First-principles data

| Crystal | Space group | System | Method | Calculated band gap Eg [eV] |
|---|---|---|---|---|
| MgZnSe2 | Cm | (100) plane strained biaxially by +0.8% | HSE06@PBE | 2.9 |